Sc5IrIn4 intermetallic (P4/mmm), (001) in-plane biaxial strain of -1% by r2SCAN meta-GGA → strain along the (001) plane normal 1.584 %
VNi5Cu2 intermetallic (I4/mmm), (001) in-plane biaxial strain of +1.2% by r2SCAN meta-GGA → strain along the (001) plane normal -1.676 %
Hf5Bi4 intermetallic (I4/m), (001) in-plane biaxial strain of -1.6% by r2SCAN meta-GGA → strain along the (001) plane normal 3.164 %
RhSn2 intermetallic (I4/mcm), (001) in-plane biaxial strain of +1% by r2SCAN meta-GGA → strain along the (001) plane normal -0.837 %
TlAlPo2 (I4/mcm), (001) in-plane biaxial strain of +3% by HSE06 hybrid DFT → strain along the (001) plane normal -1.402 %
neptunium (P4/nmm), (001) in-plane biaxial strain of +1.2% by r2SCAN meta-GGA → strain along the (001) plane normal -1.043 %
Ti6ZnSn (P4/mmm), +0.75% biaxial strain in the (001) plane by r2SCAN meta-GGA → strain along the (001) plane normal -0.845 %
CdSiN2 (I-42d), (001) in-plane biaxial strain of -1.2% by HSE06 hybrid DFT → strain along the (001) plane normal 1.625 %
zirconium telluride Zr5Te4 (I4/m), (001) in-plane biaxial strain of -0.8% by r2SCAN meta-GGA → strain along the (001) plane normal 0.619 %
FeNi4Zn3 intermetallic (P4/mmm), (001) in-plane biaxial strain of +2% by DFT (PBEsol) → strain along the (001) plane normal -2.948 %
TiFe3Al2 intermetallic (P4/mmm), (001) in-plane biaxial strain of -2.4% by DFT (PBEsol) → strain along the (001) plane normal 2.298 %
uranium manganese germanide UMn2Ge2 (I4/mmm), (001) in-plane biaxial strain of +2.4% by DFT (PBEsol) → strain along the (001) plane normal -2.485 %
CoAg2Cu2 intermetallic (I4/mmm), (001) in-plane biaxial strain of -1% by DFT (PBEsol) → strain along the (001) plane normal 1.764 %
Ta2NbMo3 intermetallic (I4/mmm), (001) in-plane biaxial strain of -2.25% by r2SCAN meta-GGA → strain along the (001) plane normal 1.838 %
zinc gallium aluminum sulfide ZnGaAlS4 (I-4), (001) in-plane biaxial strain of +1.2% by r2SCAN meta-GGA → strain along the (001) plane normal -1.188 %
Y2Pt2In intermetallic (P4/mbm), (001) in-plane biaxial strain of -1.5% by r2SCAN meta-GGA → strain along the (001) plane normal 1.808 %
barium magnesium silver silicide BaMg2AgSi (I4mm), (001) in-plane biaxial strain of +1% by r2SCAN meta-GGA → strain along the (001) plane normal -0.955 %
Mn4Fe2GeSi (P-4m2), (001) in-plane biaxial strain of -3.6% by DFT (PBEsol) (remark: doubtful) → strain along the (001) plane normal 4.586 %
CdSc2Zr (P4/mmm), +1.5% biaxial strain in the (001) plane by r2SCAN meta-GGA → strain along the (001) plane normal -1.966 %
UNiP2 (P4/nmm), +1% biaxial strain in the (001) plane by DFT (PBEsol) → strain along the (001) plane normal -1.244 %
tetragonal LaVO4 (I41/amd), +1.5% biaxial strain in the (001) plane by HSE06 hybrid DFT → strain along the (001) plane normal -0.720 %
ZrRh6Al (P4/mmm), -2% biaxial strain in the (001) plane by r2SCAN meta-GGA → strain along the (001) plane normal 2.432 %
Ag5F4I (I4/m), (001) in-plane biaxial strain of +2.25% by HSE06 hybrid DFT → strain along the (001) plane normal -2.055 %
CoAu5 (P4/mmm), +0.75% biaxial strain in the (001) plane by DFT (PBEsol) → strain along the (001) plane normal -1.204 %